With rev-vdW-DF2, we obtain for the band of the antisymmetric C-H stretch of CH3 bonded to C (4 modes per cell) at the reacting site after the step O-H* + SiMe3(NEt2) → O-SiMe2(NEt2)* + CH4 on α-cristobalite SiO2(101) with 4.9 single silanols per nm² (1.6 nm² cell) (remark: the product may have lower forms) a mean bond length ⟨r⟩ of the stretching bonds of 1.101 Å.